Calculated properties

- BN (boron nitride) in F-43m, Ni replacing B (Ni_B), charge 0, spin 3/2, about Td symmetry, nucleus: B with 4 N at 1.53 to 1.58 Å, 2.6 Å from the atom with the most spin, mean of 12 alike: HSE06 (remark: in a test radical the isotropic part was over 25% off the all-electron value) principal ¹¹B hyperfine coupling constant of smallest magnitude 1.05 MHz, intermediate-magnitude principal value of the ¹¹B hyperfine tensor -1.97 MHz, largest-magnitude principal value of the ¹¹B hyperfine tensor -2.56 MHz, core polarisation term of the ¹¹B isotropic HFCC 0.19 MHz
- wurtzite gallium(III) nitride, B replacing Ga neighboring Li replacing Ga (B_Ga–Li_Ga), charge -1, spin 1/2, about C1 symmetry, nucleus: B with 4 N at 1.61 to 1.66 Å, part of the defect, 1.61 Å from the atom with the most spin: HSE06 (remark: in a test radical the isotropic part was over 25% off the all-electron value) principal ¹¹B hyperfine coupling constant of smallest magnitude -16.8 MHz, intermediate-magnitude principal value of the ¹¹B hyperfine tensor -24.3 MHz, largest-magnitude principal value of the ¹¹B hyperfine tensor -25.4 MHz, core polarisation term of the ¹¹B isotropic HFCC 2.14 MHz
- cubic diamond (carbon), B substitutional neighboring a B substitutional (B_C–B_C), charge -1, spin 1/2, about D3d symmetry, nucleus: B with 3 C at 1.56 Å and 1 B at 1.77 Å, part of the defect and with the most spin, mean of 2 alike: HSE06 (remark: in a test radical the isotropic part was over 25% off the all-electron value) principal ¹¹B hyperfine coupling constant of smallest magnitude 1.24 MHz, intermediate-magnitude principal value of the ¹¹B hyperfine tensor 1.24 MHz, largest-magnitude principal value of the ¹¹B hyperfine tensor 90.7 MHz, core polarisation term of the ¹¹B isotropic HFCC -37.0 MHz